Crystal, Symmetry, System, Method, Remark, Calculated band-gap energy [eV], lab value
corundum-type O3Rh2, -, -, DFT (PBEsol), -, 0.56, band gap = 1.4 eV (I)
BaSe2, C2/c, "(010) surface, 9.6 Å film", r2SCAN meta-GGA, -, 1.19, -
HfWN2, P-6m2, "(11-20) surface, 7.4 Å film", DFT (PBEsol), -, 0.00, -
Al2GeO7Si(010), No. 8, 7.8 Å slab, HSE06@PBE, -, 4.73, -
L10 PdPt(110), -, 13.6 Å slab, DFT (PBEsol), -, 0.00, -
Fe2Ni2S3TeTl2, No. 5, -, DFT (PBEsol), not the ground state, 0.00, -
HfO2(100), No. 137, 9.0 Å slab, HSEsol, -, 4.51, bulk HfO2 (phase not stated): band gap = 5.8 eV (approximate value)
tetragonal Si2W(001), -, 15.7 Å slab, WC, -, 0.00, "Si2W (hexagonal, P6222): band gap = 0.4 eV (film, thermal gap from intrinsic region above 800 K, metastable phase, sheet resistivity vs temperature)"